Cd3Zn2S5 (C2), (100) surface, 17.9 Å film by HISS => ionisation energy 7.07 eV
CBiO3 (R-3m), sheet, 1 layer by r2SCAN+D3(BJ) => ionisation energy 5.63 eV